{"formula": "trigonal B18 Mn1 W5", "sg": "P3m1", "xc": "LDA", "density [g/cm³]": 9.29, "energy above competing phases [meV/atom]": 65, "states at Fermi level [per eV per atom]": 0.20}